{"compound": "GaAlPBi", "space_group": "Pmm2", "method": "LDA", "remark": "without LO-TO splitting", "highest Γ-point phonon frequency [cm-1]": 392}
{"compound": "AsIn₃P₂", "space_group": "P3m1, No. 156", "system": "(0001)-plane biaxial strain: +0.75%", "method": "GFN1-xTB (tight binding)", "mean atomic volume [Å³ per atom]": 27.3}
{"compound": "Hf₂S₁₀SnZr₂", "space_group": "P-3m1, No. 164", "system": "(0001)-plane biaxial strain: -0.75%", "method": "PBEsol", "computed band gap [eV]": 0.68}
{"compound": "SnI2", "system": "sheet, on the lattice of PbI2", "method": "PBE", "electron affinity (EA) [eV]": 4.13}
{"compound": "NbO₈ScSi₂", "space_group": "I-4m2, No. 119", "system": "+3.6% biaxial strain in (001), no Poisson relaxation", "method": "MACE-MPA-0 (machine-learned potential)", "strain-induced change in total energy [meV per atom]": 30.08, "⟨σ∥⟩ (tension positive) [GPa]": 10.90}
{"compound": "beta-cristobalite O₂Si", "space_group": "Fd-3m, No. 227", "system": "at 1.5 GPa", "method": "PBEsol", "conduction-band effective mass [m0]": 0.60, "lab value": "O2Si (amorphous): electron mass 0.5 m_e (film, tunnelling effective mass, thermally grown thin oxide, Fowler-Nordheim tunnelling)"}
{"compound": "PtNiSi4", "space_group": "R-3m", "system": "at 2.5 GPa", "method": "rev-vdW-DF2", "mean atomic volume [Å³ per atom]": 14.7}
{"compound": "Li2In3Sn2Pb", "space_group": "Pmmm", "system": "+0.75% biaxial strain in the (001) plane", "method": "PW91", "density of states at the Fermi level [states/eV per atom]": 0.440, "⟨σ∥⟩ (tension positive) [GPa]": 0.126}
{"compound": "bcc Au", "method": "revPBE", "average Fermi velocity [10⁵ m/s]": 13.85, "elastic stiffness coefficient c11 [GPa]": 114.8, "elastic stiffness coefficient c12 [GPa]": 114.7}
{"compound": "C₃HfSi₃Ta₅", "space_group": "Cm, No. 8", "system": "(001)-plane biaxial strain: -1%", "method": "PET-MAD-S 1.6 (machine-learned potential)", "mean atomic volume [Å³ per atom]": 13.9}
{"compound": "TiAuLi2", "space_group": "P4/mmm", "method": "PET-OMat-S (machine-learned potential)", "mean atomic volume [Å³ per atom]": 16.0}
{"compound": "CTi₂", "space_group": "Fd-3m, No. 227", "method": "PBEsol", "a [Å]": 8.549, "ρ [g cm⁻³]": 4.582, "average distance from each atom to its closest neighbor [Å]": 2.088, "lab value": "a = 8.6 Å (ordered carbon vacancies, 33 at.% C)"}
{"compound": "CoIr", "space_group": "R-3m, No. 166", "system": "(0001)-plane biaxial strain: -1.6%", "method": "PBE", "average DOS within approximately ±0.4 eV of the Fermi level [states/eV per atom]": 1.235, "maximum local spin moment [Bohr magnetons]": 1.446}
{"compound": "B1 HRb", "system": "(001)-plane biaxial strain: +1.5%", "method": "PBE", "harmonic average of the effective mass of holes over crystal directions [m0]": 0.993, "strain-induced change in total energy [meV per atom]": 0.942, "⟨σ∥⟩ (tension positive) [GPa]": 0.372}
{"compound": "perovskite-type RbNbO3", "space_group": "Amm2", "system": "-1.5% biaxial strain in the (001) plane", "method": "PBEsol", "distance from oxygen to the furthest atom in its first coordination sphere [Å]": 1.978, "strain component in the direction normal to (001) [%]": 0.931}
{"compound": "Cu₅W", "space_group": "P6₃22, No. 182", "method": "WC", "mean atomic volume [Å³ per atom]": 12.3}
{"compound": "B4 MgO", "system": "uniaxial [1-100] strain of -2.4%", "method": "rigid-ion Morse (force field)", "wavenumber of the lowest-lying optical phonon at the Brillouin zone centre (negative if imaginary) [cm-1]": 146.6}
{"compound": "N₅V₄Zr", "space_group": "R-3m, No. 166", "method": "PBE", "mean atomic volume [Å³ per atom]": 9.4}
{"compound": "La₂MgO₄", "space_group": "I4/mmm, No. 139", "system": "+1.6% biaxial strain in (001), no Poisson relaxation", "method": "PBE", "strain-induced change in total energy [meV per atom]": 6.217, "⟨σ∥⟩ (tension positive) [GPa]": 4.386}
{"compound": "Na2Mn2AsSb", "space_group": "P4mm", "method": "PBEsol", "remark": "not the ground state", "average DOS within approximately ±0.2 eV of the Fermi level [states/eV per atom]": 0.617, "spin polarization P close to the Fermi level [%]": -22.46, "maximum local spin moment [Bohr magnetons]": 2.176}
{"compound": "ordered CdSe₀.₅Te₀.₅", "space_group": "P3m1, No. 156", "method": "bond-order (force field)", "mean atomic volume [Å³ per atom]": 30.7}
{"compound": "ordered Ga₀.₇₅Al₀.₂₅P₀.₈₇₅As₀.₁₂₅", "space_group": "P3m1, No. 156", "method": "PET-OMat-S (machine-learned potential)", "modulus of rigidity (Hill average) [GPa]": 46.61, "E_Hill [GPa]": 116.1, "elastic stiffness coefficient c11 [GPa]": 143.6, "elastic stiffness coefficient c12 [GPa]": 51.14, "elastic stiffness coefficient c13 [GPa]": 31.67, "elastic stiffness coefficient c33 [GPa]": 166.7}
{"compound": "HfAl", "space_group": "P4/mmm", "system": "on the lattice of TiAl", "method": "r2SCAN", "remark": "without LO-TO splitting", "highest Γ-point phonon frequency [cm-1]": 348}
{"compound": "Hf2SSe3", "system": "sheet", "method": "CHGNet 0.3.0 (machine-learned potential)", "remark": "without LO-TO splitting", "highest Γ-point phonon frequency [cm-1]": 257}
{"compound": "Ge₈Si₅Zr₃", "space_group": "Pmm2, No. 25", "method": "PBE", "ρ [g cm⁻³]": 4.321, "average distance from each atom to its closest neighbor [Å]": 2.464, "a [Å]": 3.861, "lattice constant b [Å]": 7.869, "lattice parameter c [Å]": 12.59, "average distance from the Zr site to its 4 nearest neighbors [Å]": 2.714}
{"compound": "ordered ZnS₀.₅Se₀.₃₇₅Te₀.₁₂₅", "space_group": "P3m1, No. 156", "method": "Stillinger-Weber (force field)", "modulus of rigidity (Hill average) [GPa]": 33.84, "E_Hill [GPa]": 90.30, "elastic stiffness coefficient c11 [GPa]": 148.9, "elastic stiffness coefficient c12 [GPa]": 74.11, "elastic stiffness coefficient c13 [GPa]": 61.44, "elastic stiffness coefficient c33 [GPa]": 130.2}
{"compound": "ordered In₀.₇₅Ga₀.₂₅P", "space_group": "P-43m, No. 215", "system": "uniaxial [110] strain of -2.4%", "method": "PBEsol", "remark": "without LO-TO splitting", "highest Γ-point phonon frequency [cm-1]": 334}
{"compound": "CoSi2", "space_group": "I4/mmm", "method": "SevenNet-l3i5 (machine-learned potential)", "remark": "doubtful: it relaxed to a cell whose proportions differ from the given one's by over 8%", "energy relative to the fluorite phase [meV per atom]": 229.1}
{"compound": "HgZnSSe", "space_group": "R3m", "system": "+2% uniaxial strain along [0001]", "method": "HSE06@PBE", "computed band gap [eV]": 1.14}
{"compound": "N₂SiZn", "space_group": "P-6m2, No. 187", "method": "PBE", "bulk modulus B [GPa]": 180}
{"compound": "ordered Mg₀.₅Cd₀.₂₅Zn₀.₂₅S", "space_group": "Pm, No. 6", "method": "PBE", "ρ [g cm⁻³]": 3.193, "average distance from each atom to its closest neighbor [Å]": 2.425, "a [Å]": 6.567, "lattice constant b [Å]": 4.027, "lattice parameter c [Å]": 6.974, "cell angle beta (conventional cell) [degrees]": 90.01}
{"compound": "ordered BaZr₀.₅Ti₀.₅O₃", "space_group": "Pmm2, No. 25", "system": "(001)-plane biaxial strain: -2.25%", "method": "PBEsol", "remark": "doubtful: it includes the strain energy of another functional's geometry", "strain-induced change in total energy [meV per atom]": 2.160}